DFT results

Calculations on intermetallic GdMgAu in P6̄2m with DFT (r2SCAN) yield a gain of a non-collinear order over the lowest collinear one of 0.0 meV per magnetic atom, a gain of a non-collinear order with the crystal held of 0.0 meV per magnetic atom, a gain of a non-coplanar order over the lowest flat or collinear one of 0.0 meV per magnetic atom, a gain of the lowest order found, collinear or not, over the try's own of 21.9 meV per magnetic atom, a net moment per magnetic atom with spins free to turn of 0.00 μB and a magnetisation with spins free to turn of 0.00 T.
Calculations on hausmannite (Mn₃O₄) with DFT (r2SCAN) yield a gain of a non-collinear order over the lowest collinear one of 0.6 meV per magnetic atom, a gain of a non-collinear order with the crystal held of 2.3 meV per magnetic atom, a gain of a non-coplanar order over the lowest flat or collinear one of 0.5 meV per magnetic atom, a gain of the lowest order found, collinear or not, over the try's own of 0.6 meV per magnetic atom, an angle between the nearest spins that lie on no one line of 175 ° and a net moment per magnetic atom with spins free to turn of 0.00 μB.
Calculations on LuZnFeO₄ (lutetium zinc iron oxide) in R3m with DFT (r2SCAN) yield a gain of a non-collinear order over the lowest collinear one of 8.7 meV per magnetic atom, a gain of a non-collinear order with the crystal held of 18.4 meV per magnetic atom, a gain of a non-coplanar order over the lowest flat or collinear one of 0.0 meV per magnetic atom, a gain of the lowest order found, collinear or not, over the try's own of 8.7 meV per magnetic atom, an angle between the nearest spins that lie on no one line of 120 ° and a net moment per magnetic atom with spins free to turn of 0.00 μB.